α-cristobalite SiO2(101) surface with 4.9 Si-H groups per nm², HfCl4 adsorbed, 1.63 nm² supercell / transition-state theory on HSE06-D3(BJ)//r2SCAN+rVV10 (remark: not checked against measurements) / log10 of the rate constant of molecular desorption in s⁻¹ (150 °C): 10.9 / log10 of the rate constant of molecular desorption in s⁻¹ (250 °C): 11.9 / log10 of the rate constant of molecular desorption in s⁻¹ (350 °C): 12.6 / log10 of the rate constant of molecular desorption in s⁻¹ (450 °C): 13.1